Calculated properties

At the detailed balance with unit sticking on RPBE//rev-vdW-DF2 level, AlCl3 adsorbed on the Ir(111) surface (remark: the same calculation in rev-vdW-DF2 missed its lab check on binding energies) shows a log10 of the desorption rate constant in s⁻¹ (200 °C) of 8.6, a log10 of the desorption rate constant in s⁻¹ (300 °C) of 10.0 and a log10 of the desorption rate constant in s⁻¹ (400 °C) of 10.9. At the HSE06 on r2SCAN geometries level, an O atom (bonded to 1 In and 3 Zn; 3.28 Å from the defect) at an O vacancy (charge 0; the missing O was bonded to 1 In, 1 Ga and 1 Zn; nearest metals In at 1.6 Å, Ga at 1.7 Å, Zn at 1.8 Å, In at 3.7 Å and Zn at 4.0 Å) in low-density a-InGaZnO4 (ρ = 4.75 g/cm³) (remark: such values missed their lab check; a learned potential made the glass) shows a quadrupole coupling C_Q of ¹⁷O of 1.89 MHz.